a (100)-oriented Al4As2PSb surface in I-42m, No. 121 (11.5 Å film) was studied in PBEsol+D3(BJ) (remark: doubtful: it includes the strain energy of another functional's geometry), where its surface energy equals 1.31 J/m².
a (001)-oriented orthorhombic AlDyO3 surface (5.2 Å film) was studied in PBEsol+SOC, where its surface energy equals 1.41 J/m².
The (100) surface of CsPb2Cl5 in Immm (4.3 Å film) was studied in HSE06, where its surface energy equals 0.09 J/m².
Within PBEsol, a (010)-oriented BiLuO4 surface in C2/c, No. 15 (5.5 Å film) is found to have a surface energy of 1.38 J/m².
Within PBEsol, a (0001)-oriented AuPt2Sr4 surface in R-3m, No. 166 (8.5 Å film) is found to have a surface energy of 0.45 J/m².
Within MACE-MPA-0 (machine-learned potential), a (001)-oriented Co8W surface in I4/mmm, No. 139 (5.2 Å film) is found to have a surface energy of 2.79 J/m².
a (110)-oriented Ba4OP2 surface in Cmce, No. 64 (13.0 Å film) was studied in PET-MAD-S 1.6 (machine-learned potential), where its surface energy equals 0.63 J/m².
Within PBEsol, a (110)-oriented Fe4Hf3Ta surface in P4/mmm, No. 123 (10.9 Å film) is found to have a surface energy of 2.42 J/m².
a (110)-oriented Al3Ga7 surface in C2/m, No. 12 (3.8 Å film) was studied in r²SCAN+D4, where its surface energy equals 0.84 J/m².
a (001)-oriented AgCu8Pt3 surface in C2/m, No. 12 (19.2 Å film) was studied in r2SCAN (remark: doubtful: the cells may differ in a second way, such as a distortion that only some of them made, so their differences needn't come from the stated change), where its surface energy equals 1.65 J/m².
a (11-20)-oriented AlSr surface in R-3m, No. 166 (4.5 Å film) was studied in r²SCAN+rVV10, where its surface energy equals 0.76 J/m².
The (100) surface of ZrTiAs2Te2 in Imm2 (7.2 Å film) was studied in LDA (remark: doubtful: it includes the strain energy of another functional's geometry), where its surface energy equals 1.32 J/m².
a (001)-oriented AlAu4 surface in I4/m, No. 87 (9.5 Å film) was studied in r²SCAN+SOC (remark: doubtful: it includes the strain energy of another functional's geometry), where its surface energy equals 1.23 J/m².
a (110)-oriented AgCu4Zn5 surface in P4/mmm, No. 123 (4.0 Å film) was studied in PBEsol, where its surface energy equals 1.30 J/m².
a (111)-oriented L12 Fe3Ni surface (6.0 Å film) was studied in PBEsol, where its surface energy equals 2.56 J/m².
a (001)-oriented Al2CuPd6 surface in Fmmm, No. 69 (12.1 Å film) was studied in HSE03 (remark: doubtful: it includes the strain energy of another functional's geometry), where its surface energy equals 1.51 J/m².
The (001) surface of CaPb4S5 in Immm (10.4 Å film) was studied in r2SCAN, where its surface energy equals 0.61 J/m².
Within PET-MAD-S 1.6 (machine-learned potential), the (11-20) surface of CdZn2S2Se in R3m (9.8 Å film) is found to have a surface energy of 0.31 J/m².
Within HISS, the (11-20) surface of Hf4AlC2Se in P-6m2 (8.3 Å film) (remark: doubtful: it includes the strain energy of another functional's geometry) is found to have a surface energy of 2.38 J/m².
a (010)-oriented AlCu6Zn5 surface in Cmmm, No. 65 (6.3 Å film) was studied in PBEsol, where its surface energy equals 1.42 J/m².
a (010)-oriented Hg2S3Zn surface in Cmc2_1, No. 36 (7.0 Å film) was studied in PBEsol, where its surface energy equals 0.27 J/m².
Within PBEsol, a (10-10)-oriented Br3FrRb2 surface in P-3m1, No. 164 (12.8 Å film) is found to have a surface energy of 0.29 J/m².
Within LAK, a (001)-oriented Ga2Os surface in Fddd, No. 70 (10.9 Å film) (remark: doubtful: it includes the strain energy of another functional's geometry) is found to have a surface energy of 1.61 J/m².
a (11-20)-oriented CuNiSiSr surface in R3m, No. 160 (6.1 Å film) was studied in PBEsol, where its surface energy equals 1.30 J/m².
Within HSE06, the (100) surface of NbCoP in Pnma (12.1 Å film) (remark: doubtful: it includes the strain energy of another functional's geometry) is found to have a surface energy of 2.94 J/m².
a (11-20)-oriented LaLuO3 surface in P3m1, No. 156 (7.5 Å film) was studied in r2SCAN, where its surface energy equals 1.16 J/m².
Within optPBE-vdW, the (101) surface of CaCu8As4 in I4/m (3.6 Å film) (remark: doubtful: it includes the strain energy of another functional's geometry) is found to have a surface energy of 0.90 J/m².
a (101)-oriented AsCuZr4 surface in P4/mcc, No. 124 (6.2 Å film) was studied in LDA (remark: doubtful: it includes the strain energy of another functional's geometry), where its surface energy equals 2.04 J/m².
Within LDA, a (10-10)-oriented O3Re surface in P6/mmm, No. 191 (9.3 Å film) (remark: doubtful: it includes the strain energy of another functional's geometry) is found to have a surface energy of 1.41 J/m².
Within r2SCAN, a (010)-oriented RhSc3 surface in Pnma, No. 62 (12.6 Å film) is found to have a surface energy of 1.35 J/m².
a (101)-oriented La2O2Sn3Y4 surface in I4/mmm, No. 139 (4.6 Å film) was studied in r2SCAN, where its surface energy equals 0.97 J/m².
a (001)-oriented Ir5Rh4 surface in Immm, No. 71 (11.4 Å film) was studied in rev-vdW-DF2 (remark: doubtful: it includes the strain energy of another functional's geometry), where its surface energy equals 3.29 J/m².